Calculated properties

| formula | symmetry | system | functional | remark | result |
|---|---|---|---|---|---|
| ZnMg2Se2Te | I-4m2 | applied [100]–[001] shear of +3.38% | LDA+U | - | energy relative to the unstrained cell 1.834 meV/atom; shear stress 0.672 GPa |
| KLiZnO2 | C2/m | +1.2% uniaxial strain along [001] | r2SCAN | - | energy relative to the unstrained cell 0.517 meV/atom; uniaxial stress, positive in tension 1.353 GPa |
| BiAlMg2O6 | R3 | -0.8% (0001) biaxial strain | PBEsol | - | energy relative to the unstrained cell 1.636 meV/atom; mean in-plane stress, positive in tension -2.812 GPa |
| Ni4CuCo3 | Cm | +1.5% (001) biaxial strain | MACE-MPA-0 (machine-learned potential) | - | energy relative to the unstrained cell 6.012 meV/atom; mean in-plane stress, positive in tension 5.630 GPa |
| Cu2ZnSnSe4 | I-42m | +4.5% shear strain between [110] and [001] | PET-OMat-S (machine-learned potential) | - | energy relative to the unstrained cell 5.059 meV/atom; shear stress 1.500 GPa |
| Sc4Mn2Fe2Si3Ge | Pm | +1.5% biaxial strain in the (010) plane | MACE-MPA-0 (machine-learned potential) | doubtful: it relaxed to a cell whose proportions differ from the given one's by over 8% | energy relative to the unstrained cell 1.935 meV/atom; mean in-plane stress, positive in tension 1.264 GPa |
| AlGa4As5 | I-4 | +0.5% (001) biaxial strain | MACE-MPA-0 (machine-learned potential) | - | energy relative to the unstrained cell 0.318 meV/atom; mean in-plane stress, positive in tension 0.432 GPa |
| C2H8ClN5O | P-1 | -3% uniaxial deformation along [001] | rVV10 | - | energy relative to the unstrained cell 1.091 meV/atom; uniaxial stress, positive in tension -1.153 GPa |
| Ga5Ru2Ba | Immm | +0.5% (001) biaxial strain | MACE-MPA-0 (machine-learned potential) | - | energy relative to the unstrained cell 0.347 meV/atom; mean in-plane stress, positive in tension 0.534 GPa |
| PdIrGe | P4/nmm | +2% (100) biaxial strain, out-of-plane dimension fixed | PET-OMAD-S (machine-learned potential) | - | energy relative to the unstrained cell 15.61 meV/atom; mean in-plane stress, positive in tension 7.707 GPa |
| HfBa2O4 | I4/mmm | +0.5% (110) biaxial strain | MACE-MPA-0 (machine-learned potential) | - | energy relative to the unstrained cell 0.578 meV/atom; mean in-plane stress, positive in tension 1.070 GPa |
| Hf3B2N | P-3m1 | +2.4% uniaxial deformation along [0001] | PET-OMat-S (machine-learned potential) | - | energy relative to the unstrained cell 5.363 meV/atom; uniaxial stress, positive in tension 5.406 GPa |
| CdBiAsO5 | P-1 | +1.5% biaxial strain in the (001) plane | PBEsol | - | energy relative to the unstrained cell 1.676 meV/atom; mean in-plane stress, positive in tension 1.475 GPa |
| fcc elemental iron | - | [110] axis strained by -1.5%, remaining dimensions unchanged | MACE-MPA-0 (machine-learned potential) | - | energy relative to the unstrained cell 1.533 meV/atom; uniaxial stress, positive in tension -3.386 GPa |
| PtCu3Ag3 | Cmcm | +1% (100) biaxial strain, out-of-plane dimension fixed | PET-OMat-S (machine-learned potential) | - | energy relative to the unstrained cell 2.371 meV/atom; mean in-plane stress, positive in tension 2.474 GPa |
| β-lithium orthophosphate | - | -3% uniaxial deformation along [100] | mBEEF | doubtful: the cell isn't fully relaxed | energy relative to the unstrained cell 3.853 meV/atom; uniaxial stress, positive in tension -4.195 GPa |
| PbSi6CGe6 | Cm | -1% biaxial strain in the (001) plane | PBEsol | - | energy relative to the unstrained cell 2.287 meV/atom; mean in-plane stress, positive in tension -1.778 GPa |
| MoNbAs4 | P2/m | applied [010]–[001] shear of +2.25% | PET-OMat-S (machine-learned potential) | - | energy relative to the unstrained cell 3.093 meV/atom; shear stress 2.457 GPa |
| InPt4Ce | F-43m | -2% (001) biaxial strain | PBEsol | - | energy relative to the unstrained cell 11.91 meV/atom; mean in-plane stress, positive in tension -5.419 GPa |
| CaBa4Te5 | R-3m | +3% (0001) biaxial strain, out-of-plane dimension fixed | PET-OMat-S (machine-learned potential) | - | energy relative to the unstrained cell 14.71 meV/atom; mean in-plane stress, positive in tension 1.756 GPa |
| Nb3SnC | Cmcm | +1% biaxial strain in the (100) plane | PET-OMat-S (machine-learned potential) | - | energy relative to the unstrained cell 2.779 meV/atom; mean in-plane stress, positive in tension 2.491 GPa |
| CoTa2 | I4/mcm | -2% (110) biaxial strain | PBEsol | - | energy relative to the unstrained cell 13.07 meV/atom; mean in-plane stress, positive in tension -7.014 GPa |
| delafossite silver indium oxide | R-3m | applied [11-20]–[0001] shear of +2.4% | r2SCAN | - | energy relative to the unstrained cell 0.294 meV/atom; shear stress 0.230 GPa |
| MoBiN3 | Ama2 | -2% uniaxial deformation along [100] | SevenNet-l3i5 (machine-learned potential) | - | energy relative to the unstrained cell 2.876 meV/atom; uniaxial stress, positive in tension -2.784 GPa |
| CuSnO2 | C2/m | -4.5% biaxial strain in the (010) plane, other dimensions held | MACE-MPA-0+D3(BJ) (machine-learned potential) | - | energy relative to the unstrained cell 20.95 meV/atom; mean in-plane stress, positive in tension -4.754 GPa |
| Ni5Fe | Cmmm | +1.5% uniaxial deformation along [001] | PET-OMat-S (machine-learned potential) | - | energy relative to the unstrained cell 1.251 meV/atom; uniaxial stress, positive in tension 2.478 GPa |
| NbLa3O7 | Cmcm | applied [001]–[100] shear of +1.2% | SevenNet-l3i5 (machine-learned potential) | - | energy relative to the unstrained cell 0.531 meV/atom; shear stress 0.930 GPa |
| Pt3Mo | Pm-3m | -1.5% (001) biaxial strain | MEAM (force field) | - | energy relative to the unstrained cell 4.614 meV/atom; mean in-plane stress, positive in tension -3.440 GPa |
| thortveitite-type indium digermanate | C2/m | -2.4% (100) biaxial strain | vdW-DF-cx | - | energy relative to the unstrained cell 7.518 meV/atom; mean in-plane stress, positive in tension -3.867 GPa |
| Pd2Pt2La4As3P | C2 | +2% (001) biaxial strain | PBEsol | doubtful | energy relative to the unstrained cell 12.96 meV/atom |
| Rh8Ru | I4/mmm | -1% (001) biaxial strain | GFN1-xTB (tight binding) | - | energy relative to the unstrained cell 2.724 meV/atom; mean in-plane stress, positive in tension -3.352 GPa |
| alpha-Fe2O3 | R-3c | +3.38% shear strain between [11-20] and [0001] | MACE-MPA-0 (machine-learned potential) | - | energy relative to the unstrained cell 2.545 meV/atom; shear stress 2.214 GPa |